{"compound": "Mg3ZnBeTe5", "space_group": "P2_1", "system": "carriers: holes", "method": "HSE06 with spin-orbit coupling where it matters, averaged at 300 K, over all directions", "average hole effective mass (HSE06) [m_0]": 0.80}
{"compound": "Ag2ZnBe3Al2Te8", "space_group": "P1", "system": "carriers: holes", "method": "HSE06 with spin-orbit coupling where it matters, averaged at 300 K, over all directions", "average hole effective mass (HSE06) [m_0]": 0.47}
{"compound": "Al3PS3", "space_group": "Pmn2_1", "method": "HSE06 with spin-orbit coupling where it matters, averaged at 300 K, over all directions", "average hole effective mass (HSE06) [m_0]": 1.27}
{"compound": "In2AlP3", "space_group": "Cc", "method": "HSE06 with spin-orbit coupling where it matters, averaged at 300 K, over all directions", "average hole effective mass (HSE06) [m_0]": 0.62}
{"compound": "Zn3N2", "space_group": "Ia-3", "method": "HSE06 with spin-orbit coupling where it matters, averaged at 300 K, over all directions", "average hole effective mass (HSE06) [m_0]": 1.09}
{"compound": "Al3AsS3", "space_group": "Pc", "method": "HSE06 with spin-orbit coupling where it matters, averaged at 300 K, over all directions", "average hole effective mass (HSE06) [m_0]": 2.93}
{"compound": "BaPbS2", "space_group": "R-3m", "method": "HSE06 with spin-orbit coupling where it matters, averaged at 300 K, over all directions", "average hole effective mass (HSE06) [m_0]": 0.59}
{"compound": "ordered Mg0.2Hg0.8S", "space_group": "I-4m2", "method": "HSE06 with spin-orbit coupling where it matters, averaged at 300 K, over all directions", "average hole effective mass (HSE06) [m_0]": 1.14}
{"compound": "Be4ZrN4", "space_group": "C2/c", "system": "carriers: holes", "method": "HSE06 with spin-orbit coupling where it matters, averaged at 300 K, over all directions", "average hole effective mass (HSE06) [m_0]": 1.24}
{"compound": "indium monoselenide (InSe)", "space_group": "Pnnm", "system": "carriers: holes", "lab value": "InSe (γ, R3m): hole mass = 0.73 m_e (in the basal plane, photoluminescence)", "method": "HSE06 with spin-orbit coupling where it matters, averaged at 300 K, over all directions", "average hole effective mass (HSE06) [m_0]": 0.57}
{"compound": "lead iodide (PbI2)", "space_group": "I4_1/amd", "method": "HSE06 with spin-orbit coupling where it matters, averaged at 300 K, over all directions", "average hole effective mass (HSE06) [m_0]": 0.34}
{"compound": "RbLiSe", "space_group": "P4/nmm", "system": "carriers: holes", "method": "HSE06 with spin-orbit coupling where it matters, averaged at 300 K", "average hole effective mass (HSE06) [m_0]": 1.05}
{"compound": "Ag4Zn7Al4GeTe16", "space_group": "P-4", "system": "carriers: holes", "method": "HSE06 with spin-orbit coupling where it matters, averaged at 300 K, over all directions", "average hole effective mass (HSE06) [m_0]": 0.81}
{"compound": "CdBeTe2", "space_group": "Cc", "method": "HSE06 with spin-orbit coupling where it matters, averaged at 300 K, over all directions", "average hole effective mass (HSE06) [m_0]": 0.49}
{"compound": "AgCuBeGeS4", "space_group": "I-4", "method": "HSE06 with spin-orbit coupling where it matters, averaged at 300 K, over all directions", "average hole effective mass (HSE06) [m_0]": 1.24}
{"compound": "Ag2MgSiSe3S", "space_group": "Cm", "method": "HSE06 with spin-orbit coupling where it matters, averaged at 300 K, over all directions", "average hole effective mass (HSE06) [m_0]": 0.96}